{"compound": "FeSeS", "space_group": "Pmn2₁", "method": "DFT-r2SCAN", "mean on site force constant (Fe) [N/m]": 263, "mean on site force constant (Se) [N/m]": 221, "mean on site force constant (S) [N/m]": 201}
{"compound": "MgZnSeS", "space_group": "P3m1", "method": "DFT-r2SCAN", "mean on site force constant (Mg) [N/m]": 120, "mean on site force constant (Zn) [N/m]": 84, "mean on site force constant (Se) [N/m]": 138, "mean on site force constant (S) [N/m]": 119}
{"compound": "NaPr₂(SO₄)₂F₃", "space_group": "C2/c", "method": "DFT-r2SCAN", "mean on site force constant (Na) [N/m]": 36, "mean on site force constant (Pr) [N/m]": 211, "mean on site force constant (S) [N/m]": 1251, "mean on site force constant (O) [N/m]": 368, "mean on site force constant (F) [N/m]": 102}
{"compound": "NiSnTeO6", "space_group": "P-31c", "method": "r2SCAN+U", "mean on site force constant (Ni) [N/m]": 249, "mean on site force constant (Sn) [N/m]": 343, "mean on site force constant (Te) [N/m]": 724, "mean on site force constant (O) [N/m]": 244}
{"compound": "Ga₂(SeO₄)₃", "space_group": "R3̄", "method": "DFT-r2SCAN", "mean on site force constant (Ga) [N/m]": 256, "mean on site force constant (Se) [N/m]": 952, "mean on site force constant (O) [N/m]": 286}
{"compound": "Ba₅Y₈Mn₄O₂₁", "space_group": "I4/m", "method": "r2SCAN+U", "mean on site force constant (Ba) [N/m]": 94, "mean on site force constant (Y) [N/m]": 236, "mean on site force constant (Mn) [N/m]": 196, "mean on site force constant (O) [N/m]": 136}
{"compound": "ZnPtO₃", "space_group": "R3̄", "method": "DFT-r2SCAN", "mean on site force constant (Zn) [N/m]": 135, "mean on site force constant (Pt) [N/m]": 687, "mean on site force constant (O) [N/m]": 245}
{"compound": "La4Ga2O9", "space_group": "P21/c", "method": "DFT-r2SCAN", "mean on site force constant (La) [N/m]": 188, "mean on site force constant (Ga) [N/m]": 381, "mean on site force constant (O) [N/m]": 169}
{"compound": "Ca₂BiH", "space_group": "P4/nmm", "method": "DFT-r2SCAN", "mean on site force constant (Ca) [N/m]": 66, "mean on site force constant (Bi) [N/m]": 73, "mean on site force constant (H) [N/m]": 39}
{"compound": "Co3C", "space_group": "Pnma", "method": "DFT-r2SCAN", "mean on site force constant (Co) [N/m]": 180, "mean on site force constant (C) [N/m]": 163}
{"compound": "Hf₂ZrNi₄Bi₂Sb₂", "space_group": "I4̄2m", "method": "DFT-r2SCAN", "mean on site force constant (Hf) [N/m]": 191, "mean on site force constant (Zr) [N/m]": 182, "mean on site force constant (Ni) [N/m]": 144, "mean on site force constant (Bi) [N/m]": 156, "mean on site force constant (Sb) [N/m]": 175}
{"compound": "Ag3SbS4", "space_group": "I-42m", "method": "DFT-r2SCAN", "mean on site force constant (Ag) [N/m]": 42, "mean on site force constant (Sb) [N/m]": 249, "mean on site force constant (S) [N/m]": 114}
{"compound": "BiCuSe₂", "space_group": "Pnma", "method": "r2SCAN+rVV10", "mean on site force constant (Bi) [N/m]": 96, "mean on site force constant (Cu) [N/m]": 63, "mean on site force constant (Se) [N/m]": 107}
{"compound": "LiBa₄CuO₄(CO₃)₂", "space_group": "I4̄2m", "method": "DFT-r2SCAN", "mean on site force constant (Li) [N/m]": 27, "mean on site force constant (Ba) [N/m]": 111, "mean on site force constant (Cu) [N/m]": 397, "mean on site force constant (C) [N/m]": 870, "mean on site force constant (O) [N/m]": 277}
{"compound": "Ba3MnTi2O9", "space_group": "P63mc", "method": "r2SCAN+U", "mean on site force constant (Ba) [N/m]": 119, "mean on site force constant (Mn) [N/m]": 405, "mean on site force constant (Ti) [N/m]": 332, "mean on site force constant (O) [N/m]": 173}
{"compound": "Cu2Al2TeSe3", "space_group": "C2", "method": "DFT-r2SCAN", "mean on site force constant (Cu) [N/m]": 60, "mean on site force constant (Al) [N/m]": 157, "mean on site force constant (Te) [N/m]": 150, "mean on site force constant (Se) [N/m]": 143}
{"compound": "LaNi2In", "space_group": "Pmma", "method": "DFT-r2SCAN", "mean on site force constant (La) [N/m]": 92, "mean on site force constant (Ni) [N/m]": 87, "mean on site force constant (In) [N/m]": 95}
{"compound": "ordered In₀.₂₅Al₀.₇₅Sb", "space_group": "P4̄3m", "method": "r2SCAN+rVV10", "mean on site force constant (In) [N/m]": 125, "mean on site force constant (Al) [N/m]": 128, "mean on site force constant (Sb) [N/m]": 143}
{"compound": "Y₂AlSi₂", "space_group": "Immm", "method": "DFT-r2SCAN", "mean on site force constant (Y) [N/m]": 130, "mean on site force constant (Al) [N/m]": 88, "mean on site force constant (Si) [N/m]": 128}
{"compound": "TiOCl", "space_group": "Pmmn", "method": "r2SCAN+U+rVV10", "mean on site force constant (Ti) [N/m]": 249, "mean on site force constant (O) [N/m]": 204, "mean on site force constant (Cl) [N/m]": 96}
{"compound": "antiperovskite Ca₃PN", "space_group": "Pnma", "method": "DFT-r2SCAN", "mean on site force constant (Ca) [N/m]": 100, "mean on site force constant (P) [N/m]": 73, "mean on site force constant (N) [N/m]": 132}
{"compound": "KPrS₂", "space_group": "R3̄m", "method": "r2SCAN+rVV10", "mean on site force constant (K) [N/m]": 38, "mean on site force constant (Pr) [N/m]": 129, "mean on site force constant (S) [N/m]": 87}
{"compound": "ZnInAlTe₂Se₂", "space_group": "P1", "method": "r2SCAN+rVV10", "mean on site force constant (Zn) [N/m]": 86, "mean on site force constant (In) [N/m]": 130, "mean on site force constant (Al) [N/m]": 151, "mean on site force constant (Te) [N/m]": 115, "mean on site force constant (Se) [N/m]": 120}
{"compound": "Sr₃Sc(BO₃)₃", "space_group": "R3̄", "method": "DFT-r2SCAN", "mean on site force constant (Sr) [N/m]": 116, "mean on site force constant (Sc) [N/m]": 267, "mean on site force constant (B) [N/m]": 618, "mean on site force constant (O) [N/m]": 301}
{"compound": "ZnNi₂O₄", "space_group": "I4₁/a", "method": "r2SCAN+U", "mean on site force constant (Zn) [N/m]": 165, "mean on site force constant (Ni) [N/m]": 401, "mean on site force constant (O) [N/m]": 225}
{"compound": "BaSrMgS3", "space_group": "Pnma", "method": "r2SCAN+rVV10", "mean on site force constant (Ba) [N/m]": 80, "mean on site force constant (Sr) [N/m]": 69, "mean on site force constant (Mg) [N/m]": 126, "mean on site force constant (S) [N/m]": 93}
{"compound": "D03 Fe₃Si", "method": "DFT-r2SCAN", "mean on site force constant (Fe) [N/m]": 187, "mean on site force constant (Si) [N/m]": 126}
{"compound": "MgCdZn₂Se₄", "space_group": "I4̄2m", "method": "r2SCAN+rVV10", "mean on site force constant (Mg) [N/m]": 106, "mean on site force constant (Cd) [N/m]": 97, "mean on site force constant (Zn) [N/m]": 94, "mean on site force constant (Se) [N/m]": 129}
{"compound": "Ag3InGa2Se6", "space_group": "I-4", "method": "r2SCAN+rVV10", "mean on site force constant (Ag) [N/m]": 50, "mean on site force constant (In) [N/m]": 140, "mean on site force constant (Ga) [N/m]": 151, "mean on site force constant (Se) [N/m]": 131}
{"compound": "Mg(BF₄)₂", "space_group": "C2/m", "method": "r2SCAN+rVV10", "mean on site force constant (Mg) [N/m]": 187, "mean on site force constant (B) [N/m]": 593, "mean on site force constant (F) [N/m]": 236}
{"compound": "Sr₅Mn₃O₁₂F", "space_group": "P6₃/m", "method": "r2SCAN+U", "mean on site force constant (Sr) [N/m]": 109, "mean on site force constant (Mn) [N/m]": 697, "mean on site force constant (O) [N/m]": 221, "mean on site force constant (F) [N/m]": 64}
{"compound": "Zn₂SnGeAs₄", "space_group": "I4̄", "method": "DFT-r2SCAN", "mean on site force constant (Zn) [N/m]": 101, "mean on site force constant (Sn) [N/m]": 173, "mean on site force constant (Ge) [N/m]": 178, "mean on site force constant (As) [N/m]": 161}